CrRh4CoAl2 (P4/mmm) by LDA => net moment 0.68 μB/atom
CrAlF6 (Fm-3m), fixed MoAlF6 cell by HSE06 => net moment 0.38 μB/atom